r²SCAN+D3(BJ) gives Zr3Se(110) surface (space group I-4) (7.8 Å thin film) a computed band-gap energy of 0.00 eV. HSEsol predicts that Ni6GeTe2(100) surface (space group I4mm) (5.5 Å thin film) has a computed band-gap energy of 0.00 eV. HISS+SOC gives the (100) surface of SnGeTe2 (space group Fdd2) (10.8 Å film) a computed band-gap energy of 0.46 eV. hybrid DFT (HSE06) predicts that Fe2GeSi(110) surface (space group P4/mmm) (9.9 Å thin film) has a computed band-gap energy of 0.00 eV.